bare (110) face of tungsten, reaction Ru(tmm)(CO)3 → C7H5O3Ru* + H* (by C-H scission; Ru(tmm)(CO)3 = tricarbonyl(trimethylenemethane)ruthenium) at a full inhibitor layer of aniline (bound by aniline → C6H6N* + ½ H2; 2.7 per nm²), less one molecule per cell,, 1.48 nm² surface unit cell, gas-phase pressure of 10 Pa by transition-state theory on rev-vdW-DF2//r2SCAN+rVV10 (remark: not checked against measurements; assumes that the H is carried off; with estimated vibrations) -> base-10 logarithm of the per-site net rate in s⁻¹ at 150 °C, assuming no competing reactions 4.2, base-10 logarithm of the per-site net rate in s⁻¹ at 250 °C, assuming no competing reactions 4.2, base-10 logarithm of the per-site net rate in s⁻¹ at 350 °C, assuming no competing reactions 4.1
amorphous Si3N4 with 4.3 NH2 and 4.3 NH per nm², reaction N-H* + Cu(hfac)2 → N-Cu(hfac)* + Hhfac (Cu(hfac)2 = bis(hexafluoroacetylacetonato)copper), 2.33 nm² cell by rev-vdW-DF2//r2SCAN+rVV10 (remark: not checked against measurements; its edge-sharing tetrahedra may be unusually reactive; one patch of a glass that a learned potential made; the slab has a lower form) -> reaction energy from the separated reactants to the adsorbed products -0.49 eV, reaction energy including product desorption, relative to the separated reactants 0.19 eV, desorption energy of the gaseous by-product 0.68 eV
a-HfO2 with 6.7 F/nm², reaction F* + Hf(NEtMe)4 → NEtMe* + HfF(NEtMe)3 (Hf(NEtMe)4 = tetrakis(ethylmethylamido)hafnium), 1.19 nm² of surface per supercell by r2SCAN+rVV10 (remark: one patch of a glass that a learned potential made; the slab has a lower form) -> product-state length of the newly formed N–Hf bond 2.01 angstrom
clean (100) surface of TiN, reaction [C4H9S]* + CCTBA → [C4H9S]Co2(CO)5(C6H10)* + CO (CCTBA = dicobalt hexacarbonyl tert-butylacetylene) at a full inhibitor layer of butanethiol (bound by BuSH → C4H9S* + ½ H2; 5.6 per nm²), 1.78 nm² surface unit cell, gas-phase pressure of 10 Pa by transition-state theory on rev-vdW-DF2//r2SCAN+rVV10 (remark: not checked against measurements; from a constrained structure, not a true saddle; the reference layer relaxed to a lower form; with estimated vibrations) -> log10 of the reaction probability per impingement at T = 250 °C -65.7
a-SiO2 (4.1 OH/nm²), reaction O-H* + Ru(EtCp)2 → O-Ru(EtCp)* + EtCpH (Ru(EtCp)2 = bis(ethylcyclopentadienyl)ruthenium) at a full inhibitor layer of 1,3-diisopropylimidazol-2-ylidene (bound by IiPr + H* → C9H17N2*; 0.7 per nm²), 1.45 nm² surface unit cell, gas-phase pressure of 10 Pa by transition-state theory on r2SCAN+rVV10 (remark: not checked against measurements; one patch of a glass that a learned potential made; the slab has a lower form; with estimated vibrations) -> base-10 logarithm of the product desorption rate constant in s⁻¹ at 250 °C 1.1
bare (0001) face of ruthenium, reaction TaCl5 → TaCl4* + Cl* at a full inhibitor layer of (dimethylamino)trimethylsilane (bound by SiMe3(NMe2) → SiC5H14N* + ½ H2; 1.9 per nm²), less one molecule per cell,, 1.57 nm² surface unit cell, gas-phase pressure of 10 Pa by transition-state theory on rev-vdW-DF2//r2SCAN+rVV10 (remark: not checked against measurements; an unconfirmed saddle; with estimated vibrations) -> Arrhenius activation energy of the reaction from the adsorbed state at 400 °C 0.28 eV, log10 of the forward rate constant from the adsorbed state (s⁻¹) at 400 °C 11.1, decadic logarithm of the reverse reaction rate constant, k in s⁻¹, at 400 °C 11.2, log10(forward TOF / s⁻¹) at 400 °C, without the back reaction 4.0
amorphous TiO2 with an OH density of 4.1 per nm², holding the product of O-H* + MoO2Br2 → O-MoO2Br* + HBr, H2 adsorbed, 1.46 nm² surface unit cell, gas-phase pressure of 10 Pa by transition-state theory on HSE06-D3(BJ)//r2SCAN+rVV10 (remark: not checked against measurements; one patch of a glass that a learned potential made; the precursor's own reaction is doubtful) -> log10 θeq of the intact molecule at 250 °C, neglecting reactions -7.0
bare Cu(111), reaction Ir(MeCp)(chd) → Ir(chd)* + MeCp* (Ir(MeCp)(chd) = (1,3-cyclohexadiene)(methylcyclopentadienyl)iridium) at a full inhibitor layer of aniline (bound by aniline → C6H6N* + ½ H2; 5.4 per nm²), 1.48 nm² cell, gas at 10 Pa by transition-state theory on r2SCAN+rVV10 (remark: not checked against measurements; a surface atom is drawn up, over an unknown barrier; from a constrained structure, not a true saddle; the final products' energy is unknown; with estimated vibrations) -> base-10 logarithm of the per-site net rate in s⁻¹ at 150 °C, assuming no competing reactions -39.6, base-10 logarithm of the per-site net rate in s⁻¹ at 250 °C, assuming no competing reactions -32.2, base-10 logarithm of the per-site net rate in s⁻¹ at 350 °C, assuming no competing reactions -27.1
wz-CoO(0001) with 5.7 bridging OH nm⁻², as a model of the native oxide on cobalt, reaction [C2H5O]* + Ru(tmm)(CO)3 → [C2H5O]Ru(tmm)(CO)2* + CO (Ru(tmm)(CO)3 = tricarbonyl(trimethylenemethane)ruthenium) at a full inhibitor layer of ethanol (bound by EtOH + OH* → C2H5O* + H2O; 5.7 per nm²), 1.40 nm² of surface per supercell by r2SCAN+rVV10 (remark: not checked against measurements; from a constrained structure, not a true saddle) -> ΔE‡ relative to the separated reactants 3.99 eV, activation barrier from the adsorbed state 4.38 eV